Simulation summary

dissociative electron capture by gaseous MoI4 to give MoI3 + I⁻; B2GP-PLYP-D3(BJ)//ωB97X-D3(BJ) (remark: not checked against measurements); thermochemical threshold energy at 0 K -0.26 eV
gas-phase dissociative electron attachment e⁻ + Sb(NMe2)3 → Sb(NMe2)2 + NMe2⁻; B2GP-PLYP-D3(BJ)//ωB97X-D3(BJ) (remark: not checked against measurements); thermochemical threshold energy at 0 K 1.90 eV
gas-phase EI fragmentation SnClI2 + e⁻ → [SnClI]⁺ + I + 2e⁻; CCSD(T)//ωB97X-D3(BJ) (remark: not checked against measurements); thermochemical threshold energy at 0 K 10.07 eV
gas-phase EI fragmentation C2F3I + e⁻ → [CF2CI]⁺ + F + 2e⁻, parent molecule: trifluoroiodoethylene; PBE0-D3(BJ)//ωB97X-D3(BJ); thermochemical threshold energy at 0 K 13.69 eV